DFT results

Compound  Space group  Case  Method  Remark  Result
orthorhombic Ba2Sc2O5  Pbam  -  r2SCAN  -  low-frequency dielectric constant 17.7
orthorhombic Ca2MgBi2  Cmc2_1  p-type carriers  r2SCAN + spin-orbit coupling  The undoped crystal's own electrons and holes change the coefficient by 10 μV/K or more up to 10¹⁸ per cm³ at 300 K, up to 10¹⁹ at 600 K and up to 10¹⁹ at 900 K, and the second set's often at heavier doping and lower temperature too. Those values, of which some even have their sign reversed, hang on the gap, and on giving electrons and holes the same relaxation time. r2SCAN usually makes a gap too narrow. HSE06 gives these bands a gap of 0.20 eV  Seebeck coefficient S at T = 900 K and doping concentration 1e+18 cm⁻³ -9 uV/K; Seebeck coefficient S at T = 900 K and doping concentration 1e+19 cm⁻³ 77 uV/K; Seebeck coefficient S at T = 900 K and doping concentration 1e+20 cm⁻³ 135 uV/K
monoclinic TlIn3S5  C2/m  -  HSE06  -  optical dielectric constant 6.70; index of refraction 2.59; linear birefringence 0.101; reflectance R (hν < Eg) 0.196; αel 34.2 Å³ per formula unit
orthorhombic lithium iron silicate  Pmn2_1  at a temperature of 600 K  r2SCAN+U  -  a-axis lattice thermal conductivity 6.3 W m⁻¹ K⁻¹; κ_lat (b axis) 3.4 W m⁻¹ K⁻¹; lattice thermal conductivity along [001] 4.1 W m⁻¹ K⁻¹
tetragonal ZnBeTe2  P-4m2  negative charge carriers (e⁻)  r2SCAN + spin-orbit coupling  -  Seebeck coefficient S at T = 900 K and doping concentration 1e+18 cm⁻³ -549 uV/K; Seebeck coefficient S at T = 900 K and doping concentration 1e+19 cm⁻³ -357 uV/K; Seebeck coefficient S at T = 900 K and doping concentration 1e+20 cm⁻³ -206 uV/K; Seebeck coefficient S at T = 900 K and doping concentration 1e+21 cm⁻³ -125 uV/K
trigonal MgCdS2  P3m1  -  r2SCAN  -  heat capacity per unit mass at constant volume and 298 K 0.449 J g⁻¹ K⁻¹
orthorhombic NaLiY2F8  Cmcm  p-type carriers  HSE06 + spin-orbit coupling  -  Seebeck coefficient S at T = 600 K and doping concentration 1e+18 cm⁻³ 814 uV/K; Seebeck coefficient S at T = 600 K and doping concentration 1e+19 cm⁻³ 615 uV/K; Seebeck coefficient S at T = 600 K and doping concentration 1e+20 cm⁻³ 418 uV/K; Seebeck coefficient S at T = 600 K and doping concentration 1e+21 cm⁻³ 226 uV/K
Pb2As3O6Br  P21/m  -  r2SCAN  -  heat capacity per unit mass at constant volume and 298 K 0.302 J g⁻¹ K⁻¹
cubic MgHg3S4  P-43m  -  r2SCAN+rVV10  -  single-axis rms displacement u_rms (Mg, 298 K) 0.131 angstrom; single-axis rms displacement u_rms (Hg, 298 K) 0.190 angstrom; single-axis rms displacement u_rms (S, 298 K) 0.137 angstrom
monoclinic Mg2ZnTe3  Cc  -  r2SCAN+rVV10  -  formation energy from the elements -0.85 eV atom⁻¹
SrScO(AsO4)  C2/c  -  r2SCAN  -  strongest IR peak position 518 1/cm; absolute infrared intensity of the most intense band 1623 km/mol; infrared intensity sum 6403 km/mol; highest polar LO phonon frequency 875 1/cm
cubic LiCo5S8  F-43m  at a temperature of 300 K  r2SCAN  -  Λ_median of heat-carrying phonons 160 nm; median group velocity of heat-carrying phonons 3.1 km s⁻¹; median τ of heat-carrying phonons 37 ps
C9H17NO6  P21  -  r2SCAN  -  powder SHG coefficient 0.26 pm/V; d_max for E(2ω) ∥ E(ω) 0.42 pm/V; Miller's delta 0.076 pm/V
orthorhombic indium gallium zinc oxide  Cmcm  -  r2SCAN  -  highest phonon frequency ω_max 746 1/cm; maximum longitudinal phonon frequency at the Gamma point 746 1/cm; ⟨ωph⟩ 345 1/cm; Debye temperature from the mean phonon frequency 662 K; largest gap in the phonon spectrum 0 1/cm; energy of zero-point lattice vibrations 64.2 meV/atom
triclinic TaV2O6  P1  -  r2SCAN+U and HSE06  -  strongest IR peak position 586 1/cm; absolute infrared intensity of the most intense band 2234 km/mol; infrared intensity sum 12454 km/mol; highest polar LO phonon frequency 918 1/cm
tetragonal La5AgS8  I-4  -  r2SCAN  -  highest polar LO phonon frequency 300 1/cm
monoclinic RbCrCl3  C2/c  at a temperature of 300 K  r2SCAN+U+rVV10  -  a-axis lattice thermal conductivity 0.49 W m⁻¹ K⁻¹; κ_lat (b axis) 0.43 W m⁻¹ K⁻¹; lattice thermal conductivity along [001] 0.82 W m⁻¹ K⁻¹
trigonal Ba6Ru3O14  P3  -  r2SCAN  -  averaged Ba self-IFC 98 N/m; averaged Ru self-IFC 535 N/m; averaged O self-IFC 155 N/m
rhombohedral Ba3Pt2O9  R-3c  at a temperature of 300 K  r2SCAN  metallic, and in good metals electrons carry most of the heat; the lattice part leaves out scattering by electrons, so may be too high  lattice thermal conductivity along the a axis within a single 100 nm grain 1.7 W m⁻¹ K⁻¹; single-grain lattice thermal conductivity κl (b axis, 100 nm grain) 1.7 W m⁻¹ K⁻¹; κL along c in a single 100 nm grain 1.8 W m⁻¹ K⁻¹
HfNi3  R-3m  holes  r2SCAN + spin-orbit coupling  The undoped crystal's own electrons and holes change the coefficient by 10 μV/K or more up to 10²¹ per cm³ at 300 K, up to 10²¹ at 600 K and up to 10²¹ at 900 K, and the second set's often at heavier doping and lower temperature too. Those values, of which some even have their sign reversed, hang on the overlap, and on giving electrons and holes the same relaxation time. HSE06 gives these bands no gap  peak thermoelectric power factor per relaxation time at 600 K 0.32 ×10¹⁰ W/(m K² s); peak thermoelectric power factor per relaxation time at 900 K 0.86 ×10¹⁰ W/(m K² s)
monoclinic MnCr(PO4)2  P2_1/m  -  r2SCAN+U and HSE06  -  strongest IR peak position 1090 1/cm; absolute infrared intensity of the most intense band 2230 km/mol; infrared intensity sum 11099 km/mol; highest polar LO phonon frequency 1239 1/cm
NaCeP2O7  Pnma  -  HSE06  -  optical dielectric constant 2.72; index of refraction 1.65; linear birefringence 0.035; reflectance R (hν < Eg) 0.060; αel 12.6 Å³ per formula unit
LiYbSb  Pnma  electrons  r2SCAN + spin-orbit coupling  The undoped crystal's own electrons and holes change the coefficient by 10 μV/K or more up to 10²¹ per cm³ at 300 K, up to 10²¹ at 600 K and up to 10²¹ at 900 K, and the second set's often at heavier doping and lower temperature too. Those values hang on the overlap, and on giving electrons and holes the same relaxation time. r2SCAN can close a real gap  Seebeck coefficient S at T = 300 K and doping concentration 1e+18 cm⁻³ -76 uV/K; Seebeck coefficient S at T = 300 K and doping concentration 1e+19 cm⁻³ -76 uV/K; Seebeck coefficient S at T = 300 K and doping concentration 1e+20 cm⁻³ -75 uV/K; Seebeck coefficient S at T = 300 K and doping concentration 1e+21 cm⁻³ -54 uV/K
Ca2AgScTe4  P2/m  holes  r2SCAN + spin-orbit coupling  The undoped crystal's own electrons and holes change the coefficient by 10 μV/K or more up to 10¹⁹ per cm³ at 600 K and up to 10²⁰ at 900 K, and the second set's often at heavier doping and lower temperature too. Those values, of which some even have their sign reversed, hang on the gap, and on giving electrons and holes the same relaxation time. r2SCAN usually makes a gap too narrow. HSE06 gives these bands a gap of 0.77 eV  Seebeck coefficient S at T = 300 K and doping concentration 1e+18 cm⁻³ 422 uV/K; Seebeck coefficient S at T = 300 K and doping concentration 1e+19 cm⁻³ 233 uV/K; Seebeck coefficient S at T = 300 K and doping concentration 1e+20 cm⁻³ 83 uV/K; Seebeck coefficient S at T = 300 K and doping concentration 1e+21 cm⁻³ 40 uV/K